Computed values

formula, space group, system, theory, result
ilmenite-type ZnGeO3, R-3, +1.5% biaxial strain in the (11-20) plane, PET-OMat-S (machine-learned potential), strain energy per atom 3.598 meV/atom; ⟨σ∥⟩ (tension positive) 3.093 GPa
InGa₃PSb₃, #156, uniaxial strain ε = +1% along [0001], DFT-r2SCAN, lattice parameter a 4.272 Å; c-axis lattice parameter 14.34 Å; crystallographic density Dx 5.278 g/cm³; avg. NN distance rNN 2.583 Å; minimum first-shell coordination distance d_min of Ga 2.394 Å; distance from Ga to its farthest first-shell neighbor 2.691 Å
CaCuMgSi2, I-4m2, on the lattice of CaAgMgSi2, DFT-HSE06, frequency of the lowest Γ-point optical mode (negative values denote imaginary frequencies) 102.7 cm-1
AgGa₃As₂Se₂, #115, -, r²SCAN+D3(BJ)-ATM, formation enthalpy -0.47 eV per atom